Calculated properties

rev-vdW-DF2 gives BBB adsorbed on Mo(110) (remark: this method missed its lab check) a formation energy with BH$_3$(g) and H$_2$(g) as reference states of -3.90 eV.
r2SCAN meta-GGA gives Ti$_{47}$N$_{33}$O$_{20}$ (amorphous) (spin-restricted) (remark: a learned potential made the glass) a mean N Bader charge of -1.72 e, a mean O Bader charge of -1.32 e and a mean Ti Bader charge of 1.79 e.
RPBE//r²SCAN+rVV10 gives reconstructed bare β-Ga$_2$O$_3$(010) after substitution of F for O (5.1 O sites per nm², 2 F per site) (A = 1.37 nm² per surface cell) (remark: a rebuilt layer, which a real surface needn't reach) an E$_{vac}$(modified) − E$_{vac}$(unmodified), each relative to the potential deep in the slab of 0.11 eV.
ωB97M-V/SMD//B3LYP-D4 with no outer waters gives aqueous [TiF(OH)(H2O)4]²⁺ (octahedral, singlet) a Wiberg index for the titanium–fluorine bond of 0.89, a Wiberg bond index (WBI) between Ti and the hydroxo ligand of 1.31, a Ti–O$_w$ Wiberg bond index (min) of 0.34 and a largest Ti–water Wiberg bond order of 0.45.
r²SCAN-D4//ωB97X-D3(BJ) predicts that SiCl$_3$(SH) → SiCl$_2$(SH) + Cl (gas phase) (remark: not checked against measurements) has a bond dissociation energy D_0 of 4.49 eV.
r2SCAN meta-GGA gives an O atom (bonded to 1 In and 3 Zn; 3.41 Å from the defect) at an O vacancy (charge +2; the missing O was bonded to 1 In and 3 Zn; nearest metals Zn at 2.0 Å, Zn at 2.3 Å, In at 2.4 Å, Zn at 2.6 Å and Zn at 3.3 Å) in amorphous In-Ga-Zn oxide (In:Ga:Zn = 1:1:4) (remark: such values missed their lab check; a learned potential made the glass) an oxygen-17 quadrupolar coupling C_Q of 2.88 MHz and an asymmetry parameter of the nuclear quadrupole interaction of 0.72.
r²SCAN+rVV10 predicts that the reaction [C5H14NSi]* + HfCl4 → Cl* + [C5H14NSi]HfCl3* at a full inhibitor layer of (dimethylamino)trimethylsilane (bound by SiMe3(NMe2) → SiC5H14N* + ½ H2; 1.8 per nm²) on clean Pt(111) surface (slab cell with a surface area of 1.67 nm²) (remark: not checked against measurements) has a reaction energy before product desorption, relative to the separated reactants of -1.13 eV.
r²SCAN+rVV10 gives the reaction In* + 3 F* + 2 C2H6(g) → In vacancy + InF(C2H5)2(g) + 2 HF(g) at a top In atom (originally bonded to 3 O and 3 F) on fluorinated bixbyite In2O3(111), with 3.4 F per nm² (1.78 nm² cell) (remark: this method missed its lab check on which materials etch) an overall reaction energy, normalised to the number of atoms removed of 8.09 eV.
r2SCAN meta-GGA gives O on P's site in zinc-blende BP (F-43m) (charge +1) an on-site IFC of O (softest axis) of 8.8 eV/Å², an on-site IFC of O (intermediate axis) of 12.7 eV/Å² and an on-site force constant of O along the stiffest direction of 12.7 eV/Å².
r2SCAN meta-GGA gives Co on Ta's site at the stacking fault on (0001) in tantalum disilicide (TaSi$_2$) (P6$_2$22) (rigid-body shift (1/6)[2$\bar{1}$$\bar{1}$0]) (remark: not checked against measurements; the guest's magnetic state differs between sites) a segregation energy at the site closest to the fault plane (negative = bound) of 0.420 eV, a minimum segregation energy among sites near the fault, negative if attractive of -0.144 eV and a Δγ per 1% of sites (dilute random solution estimate) of -0.1 mJ/m².
HSE06 on r²SCAN geometries predicts that R3m-phase InGaZnO$_4$ doped on the Zn site at Nb/(Nb + Zn) = 25 at.% (3.1×10²¹ Nb atoms/cm³) (Ga and Zn ordered into separate layers, periodic impurities in the neutral charge state, lattice vectors from r2SCAN before doping, SOC off) (remark: not checked against measurements; the valence band edge is ill-defined) has a shift on doping of the fourth-lowest level into which the valence band edge splits (majority spin) of -0.377 eV, a spectral weight of the fourth-lowest level into which the valence band edge splits (majority spin) of 21 %, a shift on doping of the fifth-lowest level into which the valence band edge splits (majority spin) of 6.356 eV and a spectral weight of the fifth-lowest level into which the valence band edge splits (majority spin) of 12 %.
RPBE on rescaled rev-vdW-DF2 geometries predicts that substitutional In at a top-layer Si site of the Si-terminated C54-TiSi$_2$(111) surface (indices refer to a cell with a < b < c) (remark: the same calculation in rev-vdW-DF2 missed its lab check on pure metals; the clean surface is partly reconstructed) has a substitutional impurity formation energy (μ_In set by gaseous InH$_3$ minus 3/2 H$_2$, μ_Si by bulk solid Si) of -1.66 eV and a segregation energy relative to the equivalent site 4.4 Å below the surface (negative if this site is favored) of -1.70 eV.